Simulation summary

When an unsupported 6-cation-layer HfO2 (010) slab cleaved from the monoclinic P21/c phase (with 2 adsorbed HF per face in a 26 Å² surface unit cell) is calculated with r²SCAN+rVV10 (remark: not checked against measurements; sensitive to the arrangement of H; the k-mesh can miss a band edge), the electron affinity (from the bulk band edge, mean of both faces) is 3.00 eV.
When the aqueous cleavage of the Si-Si bond of Si(OSiH3)(SiH3)(OH)-SiH3 (a cluster model of silicon with oxygen) by HF2⁻ (3 further explicit waters, etchant at 1 mol/L, associative path) is calculated with LC-ωPBE-D3(BJ)/SMD//B3LYP-D4 (remark: this method missed its lab check), the Gibbs energy barrier at 25 °C (largest rise from the reactants or any minimum reached first) is 71.7 kJ/mol and the log10 of the Eyring rate per bond in s⁻¹ (25 °C, 1 mol/L of etchant) is 0.2.
When non-defect Ga-O bond near the interface of a-InGaZn4O7 covered by a-HfO2 (2.1 Å into the amorphous InGaZn4O7 from interface 1, total charge 0, reaction: Ga-O + H2 → Ga-H + H-O) is calculated with HISS (remark: one path at one site in one model; not checked against measurements), the energy of the initial state relative to the neutral site alone and H2 in the gas is 1.09 eV and the energy of the transition state relative to the neutral site alone and H2 in the gas is 1.44 eV.
When O adlayer on the mixed Al/Ni-terminated NiAl(110) surface (slab cell with a surface area of 0.94 nm²) is calculated with RPBE//rev-vdW-DF2 (remark: not checked against measurements), the mean formation energy per adsorbate (1.1 per nm², against O2(g)) is -2.71 eV, the mean formation energy per adsorbate (4.3 per nm², against O2(g)) is -3.02 eV and the mean formation energy per adsorbate (8.5 per nm², against O2(g)) is -3.03 eV.
We ran ωB97X-D3(BJ) on the transition state for the gas-phase protolysis reaction Rh(CH2CHCH2)(CO)2 + HI → RhI(CO)2 + CH3CHCH2 (S = 0 pathway, step 1 of 2) and found that its Rh-C distance (bond that the reaction breaks) is 2.13 Å, its Rh-C Mayer bond order (bond that the reaction breaks) is 1.84, its H-I distance (bond that the reaction breaks) is 1.87 Å, its H-I Mayer bond order (bond that the reaction breaks) is 0.48, its Rh-I distance (bond that the reaction forms) is 2.76 Å and its Rh-I Mayer bond order (bond that the reaction forms) is 0.57.
We ran DFT-LDA on wz-AlN:In (8.33 at.% of cations) with In in unbroken [0001] columns (relaxed lattice, Al44In4N48 simulation cell) (remark: not checked against measurements) and found that its lattice constant a is 3.120 Å and its lattice constant c is 5.007 Å.
When tetragonal (P42/nmc) ZrO2 with In on 3.12% of the cation sites and Nb on 3.12% of the cation sites (stress-free, one quasi-random Zr30InNbO64 cell) is calculated with DFT (PBEsol) (remark: the same calculation in r2SCAN+rVV10 missed its lab check), the energy relative to the polar Pca21 phase is 25.6 meV per formula unit.
When a Cl interstitial (Cl(i)) in bixbyite indium(III) oxide (Ia-3) is calculated with r²SCAN with HSE06 band edges (remark: a lower state may be missing; a further charge may be stable), the highest stable charge is 3 e and the lowest stable charge is -1 e.
We ran r2SCAN meta-GGA on an In atom (neighbours O at 2.02, 2.06, 2.06 and 2.09 Å; nearest metal Ga at 3.29 Å; 2.39 Å from the defect) at an O vacancy (charge +2; the missing O was bonded to 1 In, 1 Ga and 1 Zn; nearest metals Ga at 2.1 Å, In at 2.4 Å, Zn at 2.4 Å, Zn at 2.8 Å and In at 3.2 Å) in amorphous InGaZnO4 of low density (5.24 g/cm³) (remark: such values missed their lab check, which had only other elements; a learned potential made the glass) and found that its quadrupole coupling C_Q of ¹¹⁵In is 378 MHz and its field-gradient asymmetry η is 0.10.
We ran optB88-vdW//rev-vdW-DF2 on the reaction Al(N(CH3)2)2Br* → Al(N(CH3)2)Br* + N(CH3)2* on Al/Sc-terminated Al3Sc(111) (remark: the same calculation in rev-vdW-DF2 missed its lab check) and found that its activation barrier from the adsorbed reactant is 0.69 eV and its energy of the transition state relative to the gas-phase reactant is -1.56 eV.
We ran ωB97X-D3(BJ) on gaseous CF3SF5⁺ (doublet, in loosely held pieces, cation of: trifluoromethylsulfur pentafluoride) and found that its Hirshfeld spin population on the C atom is 0.00 and its Hirshfeld spin population on the S atom is 0.46.
We ran r²SCAN+rVV10 on one H2 molecule in OSG (SiCOH) with one methyl group per Si atom (modeled as Si22C22O33H66) (guest at the transition state in a single cell's bottleneck, centred 1.74 Å from the closest atom of the undisturbed network, shortest nonbonded contact H···H = 2.20 Å) (remark: the glass is a bond-switching model) and found that its Bader charge of the molecule is 0.00 e, its bond length in the molecule is 0.743 Å, its largest displacement of an atom of the glass is 1.01 Å and its strain energy of the glass is 0.06 eV.
When adsorbed CH3CH(CH3)O on Ni(111) is calculated with rev-vdW-DF2, the shortest bond from adsorbate O to surface Ni is 1.95 Å, the C-C bond length within the adsorbate is 1.52 Å and the C-O bond length within the adsorbate is 1.46 Å.
When one Ir atom on substrate-free monolayer 1H-WSe2 with an isolated O_Se point defect in the top Se sublayer is calculated with rev-vdW-DF2 on r²SCAN+rVV10 geometries (remark: the same calculation in r2SCAN+rVV10 missed its lab check; the saddle is unconfirmed), the energy relative to the free atom (at the transition state for passing through) is -1.19 eV and the energy relative to an adatom on the pristine sheet (at the transition state for passing through) is 1.63 eV.
We ran r²SCAN+rVV10 on Ca and Si co-doped wurtzite Al0.67Sc0.33N (4.17% and 4.17% of cation sites, respectively) (zero pressure, one Al28Sc16Si2Ca2N48 SQS) and found that its volume per cation site is 23.43 Å³, its c/a ratio is 1.535 and its mean internal parameter u is 0.3940.
We ran DFT-LDA on Hf0.5Zr0.5O2:Ga (Pca2₁, 6.25% cation-site substitution, 1.56% of O sites vacant for charge balance) (single-domain (001) epitaxial film at -3% in-plane biaxial strain, single Hf15Zr15Ga2O63 SQS, 1 ∥ long axis, 3 ∥ polarization defined relative to the fluorite phase) (remark: not checked against measurements; functionals disagree widely) and found that its piezoelectric constant e33 is -0.23 C/m².
When Zr5Sb3Se (P6_3/mcm) (r2SCAN lattice parameters and atomic positions) is calculated with PBEsol + Boltzmann transport with a constant relaxation time (remark: the same calculation in r2SCAN missed its lab check on Hall coefficients for a constant mean free path), the ordinary weak-field Hall coefficient at 295 K (negative if electron-like) (field along a) is -0.884 ×10⁻¹⁰ m³/C, the ordinary weak-field Hall coefficient at 295 K (negative if electron-like) (field along c) is 7.19 ×10⁻¹⁰ m³/C and the ordinary weak-field Hall coefficient at 295 K (negative if electron-like) (averaged over directions) is 1.81 ×10⁻¹⁰ m³/C.
We ran r²SCAN on r²SCAN+rVV10 geometries on a surface O atom (bonded to 3 Ti; 0.9 Å below the surface's top heavy atom; one of 9 alike) of bare anatase TiO2(001) (remark: the real surface's full reconstruction is left out) and found that its Bader charge of O (ground state) is -1.18 e and its Bader charge of O (with the core hole, counting its charge) is -0.76 e.
We ran r²SCAN-D4/SMD//B3LYP-D4 on the aqueous cleavage of the Si-O bond of Si((CH2)3NH2)(OH)2-OSiH3 (a cluster model of a low-k film or a silane's monolayer) by OH⁻ (with 3 extra explicit water molecules and 1 M etchant, via an associative route) (remark: this method missed its lab check; the change with temperature is unreliable) and found that its log10 of the Eyring rate per bond in s⁻¹ (80 °C, 1 mol/L of etchant) is 2.9.
We ran PBE0-D3(BJ)//ωB97X-D3(BJ) on gaseous MoBr(CO)4 (name: bromotetracarbonylmolybdenum) (remark: not checked against measurements; a ground state's spin is unsure) and found that its adiabatic ionization energy is 7.97 eV.
We ran scalar-relativistic r²SCAN on a single gas-phase pair of neutral P and Mn atoms (energetically lowest electronic state obtained) and found that its highest occupied orbital energy (0.5 Å apart) is -3.63 eV, its highest occupied orbital energy (0.6 Å apart) is -5.20 eV, its highest occupied orbital energy (0.7 Å apart) is -5.49 eV, its highest occupied orbital energy (0.8 Å apart) is -4.41 eV, its highest occupied orbital energy (0.9 Å apart) is -3.85 eV and its highest occupied orbital energy (1 Å apart) is -3.10 eV.
When the gas-phase ion-pair formation e⁻ + Hf(NH2)3(NMe2) → Hf(NH2)3⁺ + NMe2⁻ + e⁻ is calculated with r²SCAN-D4//ωB97X-D3(BJ) (remark: not checked against measurements), the thermochemical threshold energy at 0 K is 9.22 eV.
We ran PBEsol on rescaled r²SCAN geometries on a free-standing 0.56 nm diameter [111] nanowire of Au (Fm-3m) (10 atoms per repeat, 300 K, current along the wire) (remark: not checked against measurements; partly reconstructed from the ideal cut) and found that its ballistic conductance (Fermi level shifted by -0.2 eV) is 2.97 G₀, its ballistic conductance (Fermi level shifted by -0.1 eV) is 2.99 G₀, its ballistic conductance (Fermi level shifted by +0.1 eV) is 3.00 G₀ and its ballistic conductance (Fermi level shifted by +0.2 eV) is 2.88 G₀.
When SiO* on Ni/Si-terminated NiSi(111) is calculated with detailed balance with unit sticking on RPBE//rev-vdW-DF2 (remark: the same calculation in rev-vdW-DF2 missed its lab check on binding energies), the log10 of the desorption rate constant in s⁻¹ (200 °C) is -10.3, the log10 of the desorption rate constant in s⁻¹ (300 °C) is -5.5 and the log10 of the desorption rate constant in s⁻¹ (400 °C) is -2.2.
We ran r²SCAN+rVV10 on the reaction O-Ta(NMe2)4* + H2O → O-Ta(NMe2)3(OH)* + HNMe2 (co-reactant's ligand exchange; following O-H* + Ta(NMe2)5 → O-Ta(NMe2)4* + HNMe2; the grafted Ta is bonded to one O of the surface) on α-cristobalite SiO2(101) with 4.9 single silanols per nm² (1.63 nm² cell) (remark: this method missed its lab check on barriers) and found that its activation barrier (from the adsorbed state) is 0.30 eV, its transition-state energy (relative to the separated reactants) is -0.40 eV, its reverse barrier (from the adsorbed products) is 1.05 eV and its overall barrier (largest rise from any state to a later one, desorption included) is 1.02 eV.
When Ba-site-substituted BaTiO3 in the perovskite structure (4 Ca per 8 f.u.) (one quasi-random cell, stress-free, space group Pmm2) is calculated with r²SCAN+rVV10 (remark: not checked against measurements), the largest displacement of O from its ideal site is 0.32 Å.
When MoSi2(s) formation via Mo(CO)6(g) + 2 SiH3N(CH3)2(g) → MoSi2(s) + 2 HN(CH3)2(g) + 6 CO(g) + 2 H2(g) is calculated with r²SCAN+rVV10//rev-vdW-DF2 (remark: this method missed its lab check, putting depositions too far uphill), the electronic reaction energy is 3.94 eV, the reaction free energy with each gas at 1 bar (200 °C) is -0.72 eV, the reaction free energy with each gas at 1 bar (300 °C) is -1.63 eV and the reaction free energy with each gas at 1 bar (400 °C) is -2.54 eV.
We ran r²SCAN+rVV10//rev-vdW-DF2 on scission of SiHF* into SiF* and H* on the (011) face of IrSi terminated by Si (axes b < a < c) (remark: not checked against measurements) and found that its reaction energy (each species adsorbed separately) is 0.07 eV.
When dissociative electron attachment to gas-phase HfF4(C2H4) producing HfF4⁻ and C2H4 is calculated with ωB97M-V//ωB97X-D3(BJ) (remark: not checked against measurements), the thermochemical threshold energy at 0 K is -0.02 eV.
When Co at the symmetric [1-100] tilt grain boundary with (11-24) boundary plane in hcp Ru (Ru substitutional site, 2.6 Å off the boundary plane, 1 solute/0.65 nm²) is calculated with r2SCAN meta-GGA (remark: this method missed its lab check), the segregation energy from a substitutional site in bulk Ru (negative if bound) is -0.05 eV.
When an O vacancy in a stack of orthorhombic Hf0.5Zr0.5O2 between W(001) electrodes with 6.0 more O per nm² (in orthorhombic Hf0.5Zr0.5O2, 7.1 Å from the outermost electrode plane at interface 1, site coordinated by 1 Hf and 2 Zr, 7.5×10¹³ cm⁻²) is calculated with LAK (remark: one site in one model; only metastable here), the charge state at the electrode's Fermi level is 1 e and the number of Bader electrons that the electrode gains from the defect is 0.40.
We ran r²SCAN+rVV10 on bare Ir(111) following nitrogen adsorption, 7.9 × 10¹⁴ cm⁻² N added (0.76 nm² slab cell) (remark: from a provisional projection) and found that its mean N-Ir ICOHP (added N bonded to 3 Ir, in an hcp hollow) is -4.88 eV and its mean N-Ir bond order ICOBI (added N bonded to 3 Ir, in an hcp hollow) is 0.69.